Simulation summary

According to r2SCAN+U, CuNiHfO4 (P4122) has a cell volume per atom of 11.3 Å^3/atom.